Calculated properties

Task: estimate the r²SCAN result for Sc3GaN4 in Cmmm.
Answer: θ_D from the mean sound velocity 789.3 K